DFT results

According to PBEsol, ScPd<sub>5</sub>H<sub>3</sub> (Amm2) has a density of 9.82 g/cm³ and a states at Fermi level of 0.19 per eV per atom.

According to r²SCAN+D4, La<sub>2</sub>GeBr<sub>2</sub> (P-3m1) has a density of 5.00 g/cm³ and an energy above competing phases of -11 meV/atom.

According to r²SCAN+rVV10, Ni<sub>2</sub>TaTe<sub>3</sub> (P2<sub>1</sub>/m) has a density of 8.28 g/cm³, a cohesive energy of 4.66 eV/atom and a states at Fermi level of 0.375 per eV per atom.

At the r2SCAN level, LiPt<sub>2</sub>Ge (Fm-3m) shows a density of 14.08 g/cm³ and a states at Fermi level of 0.49 per eV per atom.